Within LAK on r2SCAN geometries, a Ga atom (bonded to 4 O; 3.95 Å from the defect) at an O vacancy (charge 0; the missing O was bonded to 2 In and 1 Ga; nearest metals Ga at 1.7 Å, In at 1.9 Å, In at 2.7 Å, In at 3.5 Å and In at 3.6 Å) in amorphous InGaZnO4 (remark: such values missed their lab check; a learned potential made the glass) is found to have a nuclear quadrupole coupling constant C_Q of ⁷¹Ga of -12.2 MHz. The reaction [C2H5O]* + HfCp(NMe2)3 → NMe2* + [C2H5O]Hf(C5H5)(NMe2)2 (HfCp(NMe2)3 = (cyclopentadienyl)tris(dimethylamido)hafnium) at a full inhibitor layer of ethanol (bound by EtOH → C2H5O* + ½ H2; 6.7 per nm²), less one molecule per cell, on bare W(110) (1.48 nm² cell) was studied in rev-vdW-DF2//r2SCAN+rVV10 (remark: not checked against measurements; a structure isn't fully relaxed; from a constrained structure, not a true saddle; the reference layer relaxed to a lower form), where its E_TS relative to the separated reactants equals 3.59 eV. Within DFT-PBEsol, Co substituting for Ru at the Σ3 (112)[1-10] symmetric tilt grain boundary in CsCl-type RuAl (4.59 solute atoms per nm²) (remark: the solute changed the boundary's structure) is found to have a Co impurity moment of 1.05 μ_B. Within B2GP-PLYP-D3(BJ)//ωB97X-D3(BJ), the gas-phase ion-pair formation e⁻ + AsH(vinyl) → As(vinyl)⁺ + H⁻ + e⁻ (remark: not checked against measurements) is found to have a thermochemical threshold at 0 K of 10.50 eV. gaseous TaEtCl4 (name: tetrachloro(ethyl)tantalum) was studied in ωB97M-V//ωB97X-D3(BJ), where its cation energy change on optimisation from the neutral molecule's geometry equals -1.55 eV and its anion relaxation energy (E_relaxed − E_neutral geometry) equals -0.29 eV. Within transition-state theory on ωB97M-V//r2SCAN+rVV10, the reaction [C2H3O2]* + Ru(chd)(CO)3 → [C2H3O2]Ru(chd)(CO)2* + CO (Ru(chd)(CO)3 = tricarbonyl(1,3-cyclohexadiene)ruthenium) at a full inhibitor layer of acetic acid (bound by AcOH + OH* → C2H3O2* + H2O; 0.7 per nm²) on methylated a-SiO₂ (SiOCH model) with 2.8 Si-CH₃ and 1.4 OH per nm² (10 Pa gas pressure, 1.45 nm² cell) (remark: not checked against measurements; an unconfirmed saddle; one patch of a glass that a learned potential made; the slab may have a lower form; with estimated vibrations) is found to have a log10 of the site-normalised net rate (s⁻¹) at 150 °C, parallel reactions not considered of -14.8, a log10 of the site-normalised net rate (s⁻¹) at 250 °C, parallel reactions not considered of -12.0 and a log10 of the site-normalised net rate (s⁻¹) at 350 °C, parallel reactions not considered of -10.2. The point defect P_O in alpha-Al₂O₃ (space group R-3c) (ground-state structure at each charge state q) was studied in DFT-r2SCAN (remark: not checked against measurements), where its lowest principal elastic dipole moment at charge +1 and E_F = E_v (positive sign: defect expands the lattice) equals 13.5 eV, its middle principal elastic dipole moment at charge +1, Fermi level at VBM (sign convention: positive expands the crystal) equals 25.2 eV and its highest principal component of the elastic dipole tensor, P_max (charge state +1, Fermi level at the valence band maximum, positive for expansion of the host) equals 39.9 eV. Within r2SCAN on HSE06 geometries, the point defect Cdᵢ in Si-I (charge +1, spin 1/2, about Td symmetry, nucleus: Si with 4 Si at 2.36 Å, 7.08 Å from the atom with the most spin, mean of 4 alike) (remark: this charge is never the stable one; probably depends on the cell's size; the isotropic part lacks core polarization) is found to have a ²⁹Si Fermi contact term of -4.47 MHz and an anisotropic HF interaction constant b for ²⁹Si (defined by A∥ = a + 2b) of -0.02 MHz. Within binary-encounter-Bethe (BEB) theory on Hartree-Fock orbitals with an ωB97M-V threshold, gaseous BCl3(PMe3) (name: trichloro(trimethylphosphine)boron) (remark: not checked against measurements) is found to have a total cross section for ionization by electron impact at 70 eV of 22.6 Å², a total cross section for ionization by electron impact at 100 eV of 21.8 Å², a total cross section for ionization by electron impact at 200 eV of 17.0 Å², a total cross section for ionization by electron impact at 500 eV of 9.76 Å² and a total cross section for ionization by electron impact at 1000 eV of 5.86 Å². zinc blende Al0.83Sc0.17N with In on 16.7% of the cation sites (stress-free, one quasi-random Al32Sc8In8N48 cell) was studied in HSE06 on r2SCAN+rVV10 geometries (remark: this method missed its lab check), where its calculated energy gap (counting any defect levels) equals 3.91 eV. Within a collision-limit estimate on PBE0-D3(BJ) with Lindemann falloff, the gas-phase reaction NbF4 → NbF3 + F (remark: not checked against measurements; a ground state's spin is unsure) is found to have a log10 of the upper limit to the rate constant in s⁻¹ at 300 °C in 100 Pa of N₂ of -32.4. Cr on Hf's site in monoclinic HfO2 (space group P21/c) (net spin 2 μB at charge +2 and 1 μB at charge +1) was studied in DD-r2SCAN (remark: the same atoms are lower as another defect; from an extrapolated curve; such values missed their lab check), where its relaxation energy in charge state +2, from the equilibrium geometry of charge state +1 equals 1.19 eV and its Huang–Rhys factor in charge state +2, starting from the geometry of charge state +1 equals 41. Within LAK, YMgIn (space group P-62m) (r2SCAN structure) is found to have an average Fermi velocity of 4.92 ×10⁵ m/s. the θ-CuAl₂ (101)[010] symmetric tilt grain boundary with Ru replacing Cu (GB solute coverage = 1.08 atoms nm⁻²) was studied in PBEsol + Landauer transport (remark: the same calculation in r2SCAN missed its lab check on pure metals' clean boundaries; a lower structure of the clean boundary exists; may not be converged), where its impurity-induced excess boundary resistance (resistance × area) equals 0.077 fΩ m², its resistance-area product equals 0.715 fΩ m², its mean electron reflectivity equals 42.0 % and its Landauer conductance per unit cross-sectional area equals 0.5869 ×10¹⁵ S/m². the reaction Mo(EtCp)2* → Mo(cyclo[C(CH2CH2)CHCHCHCH])(EtCp)* + H* on Mo(110) was studied in RPBE//rev-vdW-DF2, where its transition-state energy relative to the adsorbed reactant equals 0.92 eV. Within PBEsol (partly with r2SCAN force constants) + T-matrix and Boltzmann transport, the point defect In_Be in wurtzite BeO (q = -1, defect density 1×10²⁰ cm⁻³, without phonon-carrier scattering, orientational average) (remark: the same calculation in r2SCAN missed its lab check on dopants that give free carriers; the defect's scattering is probably a little low; from a small supercell, whose images affect the defect strongly) is found to have a lattice thermal conductivity κ_L at 300 K including only the force-constant perturbation of the defect of 139 W/m-K. the reaction Ti(CH3CH(CH3)O)3(NH3)* → Ti(CH3CH(CH3)O)3(NH2)* + H* on N/Ti-terminated TiN(100) was studied in rev-vdW-DF2 (remark: this method missed its lab check), where its transition-state energy relative to the adsorbed reactant equals 0.59 eV. Within DFT-r2SCAN, wurtzite AlN co-doped with Zn (16.7% of cation sites) and Ge (16.7% of cation sites) (zero stress, single Al₃₂Zn₈Ge₈N₄₈ SQS, monodomain state) (remark: the same calculation in r2SCAN+rVV10 missed its lab check) is found to have a d33 of 3.7 pm/V, a d31 of -1.7 pm/V, a d15 of -2.9 pm/V and a thin-film piezoelectric coefficient d33,f along c, substrate-clamped of 2.79 pm/V. I-precovered Ir(111) (6.8 × 10¹⁴ I cm⁻²): H₂* → 2 H* (A = 1.03 nm²) was studied in RPBE//rev-vdW-DF2 (remark: getting through the layer probably has a higher barrier; no saddle was found on the path; the clean surface's value is doubtful; it binds differently on the clean surface), where its ΔE_max of the proposed path (covered − clean surface, gas-phase reference) equals 0.29 eV. Within r2SCAN with semicore states, an O atom (bonded to 1 In, 2 Ga and 1 Zn at 1.87 to 2.61 Å) in amorphous In-Ga-Zn-O (In:Ga:Zn = 3:1:1) (melt-quench model no. 3, without defects) (remark: such values missed their lab check; a learned potential made the glass) is found to have a ¹⁷O quadrupole coupling C_Q (eQV_zz/h) of 4.43 MHz. Within CCSD(T)//ωB97X-D3(BJ), the appearance of Cl⁺ from gaseous HfCl(OH) under electron impact (co-products: Hf(OH) + 2 e⁻) (remark: not checked against measurements; the spin-orbit correction may lower a closed shell slightly too much) is found to have a thermochemical threshold at 0 K of 18.09 eV. the Ti-adatom defect on free-standing monolayer PdS₂ in the pentagonal phase was studied in DFT-HSE06 (remark: an unsure charge correction; such values missed their lab check), where its ε(2−/−) − E_v equals 2.64 eV, its E_c − ε(2−/−) equals -0.46 eV and its defect level ε(-1/-2) with respect to the vacuum level equals -3.56 eV. Within PBE0-D3(BJ), the gas-phase reaction WCl2(OH)4 → WCl2(OH)3 + OH is found to have a d_reactant(W-O), leaving ligand of 1.872 angstrom, a total Wiberg-Mayer bond order to the dissociating ligand of 0.97, a relaxed force constant of the bond that breaks of 365 N/m, an atoms-in-molecules (AIM) charge on the leaving ligand in the reactant of -0.48 e and an electronic dissociation energy to unrelaxed fragments of 468 kJ/mol. An Al atom (bonded to 4 As at 2.48 Å; 6.6 Å into the In0.5Al0.5As from the interface) in a stack of coherently strained In₀.₅Al₀.₅As on In₀.₅Ga₀.₅As(001) was studied in HSE06 ΔSCF (remark: atoms' shifts narrowly missed their lab check; one small model of the interface; the alloy is an ordered stand-in; the frozen core made Al's shifts 12% off in test molecules), where its Al 2p core-electron binding energy shift (ΔCEBE), with the In₀.₅Al₀.₅As interior average set to zero equals 0.00 eV. Within transition-state theory on rev-vdW-DF2//r2SCAN+rVV10, HfI4 adsorbed on a full inhibitor layer of 3-hexyne (bound by hexyne → C6H9* + ½ H2; 2.7 per nm²) on bare Cu(111) surface (10 Pa gas pressure, 1.48 nm² cell) (remark: not checked against measurements; the inhibitors move aside, over an unknown barrier; with estimated vibrations) is found to have a log₁₀ of the equilibrium fractional surface coverage of the undissociated molecule at 250 °C, reactions excluded of -4.8. gaseous GaMe3(OH2) (name: aquatrimethylgallium) was studied in ωB97M-V//ωB97X-D3(BJ) (remark: not checked against measurements), where its vertical IP equals 9.09 eV and its adiabatic ionisation energy equals 7.92 eV. antipolar orthorhombic (Pbca) Hf0.5Zr0.5O2 with Er on 18.8% of the cation sites and compensating vacancies on 4.69% of the O sites (stress-free, one quasi-random Hf13Zr13Er6O61 cell) was studied in r2SCAN+rVV10 (remark: the antipolar phase is strongly distorted; a more distorted form of the stress-free antipolar phase is lower), where its effective number of nearest neighbors of Er equals 6.6, its mean Er bond length equals 2.281 angstrom, its effective number of nearest neighbors of Hf equals 6.5, its mean Hf bond length equals 2.128 angstrom, its effective number of nearest neighbors of Zr equals 6.7 and its mean Zr bond length equals 2.141 angstrom. Within r2SCAN+rVV10//rev-vdW-DF2, the elementary step AlH₂(CH₃O)* + * → AlH(CH₃O)* + H* on Al₃Ta(110) with Al termination (remark: the same calculation in rev-vdW-DF2 missed its lab check; the top lies below the separated reactants or products) is found to have a transition-state energy relative to the adsorbed reactant of 0.53 eV and a transition-state energy referenced to the vapour-phase reactant of -2.24 eV. one Ag atom on free-standing monolayer 1T-HfS2 with one S vacancy in the upper face was studied in HSE06+rVV10 on r2SCAN+rVV10 geometries (remark: the same calculation in r2SCAN+rVV10 missed its lab check), where its E_sheet + E_free atom − E_sheet+atom at the most stable site equals 3.15 eV, its energy at the penetration transition state, referenced to the free atom equals 0.21 eV, its energy of the lowest-energy site referenced to the adatom on the pristine sheet equals -1.82 eV and its energy relative to an adatom on the pristine sheet at the transition state for passing through equals 1.55 eV. the reaction RuO(Cp)* → RuO* + (Cp)* on Ru(10-15) was studied in harmonic transition-state theory on RPBE//rev-vdW-DF2 (remark: the barrier may be too low, as DFT didn't follow the whole path), where its log10 k_f(200 °C) in s⁻¹ equals 9.0, its log10 k_f(300 °C) in s⁻¹ equals 9.7, its log10 k_f(400 °C) in s⁻¹ equals 10.2 and its common logarithm of the rate constant of the back reaction in s⁻¹ per site, at 300 °C and unit coverages equals 6.6. the gas-phase reaction C₂F₃Br⁻ → C₂F₃⁻ + Br (parent molecule: bromotrifluoroethylene) was studied in ωB97M-V//ωB97X-D3(BJ) (remark: not checked against measurements), where its D(0 K) equals 1.68 eV. Within ωB97X-V, the transition structure for gas-phase silyl-group transfer between WOCl₄ and SiH₄ to form WO(SiH₃)Cl₃ and HCl (reaction path with spin multiplicity 1) is found to have an imaginary-mode wavenumber (magnitude) of 877 cm⁻¹, a d(W–H) of the additional bond between the reactants of 2.00 angstrom, a MBO(W–H) for the additional bond between reactants 1 and 2 of 0.20 and a Hirshfeld charge of the first reactant fragment of -0.10 e.